DFT results

Task: estimate the r²SCAN result for Ta₂Rh₃Pd₃ (Pmmm, No. 47).
Answer: R at λ = 450 nm 61 %, R at λ = 550 nm 60 %, R at λ = 633 nm 62 % and R at λ = 650 nm 61 %

Task: estimate the r²SCAN result for Sr₂Pd₂Au (Immm, No. 71).
Answer: Re εr at 633 nm wavelength -3.0 and optical dielectric constant (imaginary part, 633 nm) 12

Q: What does r²SCAN give for RhPt₅ (C2/m, No. 12)?
A: The avg. Bader vol. (Rh) is 13.5 Å³ and the avg. Bader vol. (Pt) is 15.4 Å³.

Q: What does r2SCAN+U+rVV10 give for FeTeBr₇ (P1, No. 1)?
A: The electron effective mass at 5° from the a axis is 12 mₑ and the effective electron mass at 20° to the [011] direction is 33 mₑ.

Task: estimate the r²SCAN result for HfPdCuIn (F4̄3m, No. 216).
Answer: enthalpy of formation -0.48 eV atom⁻¹

Q: What does r2SCAN+rVV10 give for In2HfI4Br2 (C2/m)?
A: The energy separation between the two highest valence bands is 0.24 eV.

Q: What does r2SCAN+U+rVV10 shifted to the HSE06 gap give for VMoO₅ (P1, No. 1)?
A: The calculated onset energy in excess of the band gap Eg is 0.32 eV, the photon energy at which the direct absorption coefficient reaches 10 μm⁻¹ is 2.45 eV, the direct absorption coefficient at 589 nm is 0.82 per μm and the ideal solar cell efficiency η (thickness L = 0.5 μm, direct absorption) is 17.6 %.

Q: What does r2SCAN shifted to the HSE06 gap give for NaSeH (R3m, No. 160)?
A: The refractive index for 589 nm light polarised normal to the c axis is 1.98 and the refractive index for 589 nm light polarised parallel to the c-axis is 1.99.

Q: What does r²SCAN give for K₄PbU₃O₁₂ (Im3̄m, No. 229)?
A: The calculated Eg is 1.77 eV.

Q: What does r²SCAN give for La8Ge5Si (I-4)?
A: The elastic tensor component C16 is 0.0 GPa.

Task: estimate the r²SCAN result for InIrSe₃ (R3̄, No. 148).
Answer: enthalpy of formation -0.48 eV atom⁻¹

Task: estimate the r²SCAN result for MnPd₇Sb₂ (I4/mmm, No. 139).
Answer: number of 5p electrons per antimony atom in filled states 3.2 and band center ε_5p − EF of occupied Sb states -4.24 eV

Q: What does r²SCAN give for Tb₂Al₃Si₂ (C2/m, No. 12)?
A: The enthalpy of formation is -0.59 eV atom⁻¹.

Task: estimate the r²SCAN result for TiNbFe2 (P4/mmm).
Answer: saturation magnetic polarisation Js 0.29 T and spin polarization at the Fermi level 0.0 %

Task: estimate the r²SCAN result for NH₄PdCl₃ (P4̄m2, No. 115).
Answer: ab-plane effective electron mass 0.62 mₑ and electron m* (∥ c) 0.44 mₑ

Task: estimate the r²SCAN result for SrLa₃MgAlO₈ (Amm2, No. 38).
Answer: elastic tensor component C44 91.2 GPa, elastic tensor component C55 92.2 GPa and elastic tensor component C66 95.6 GPa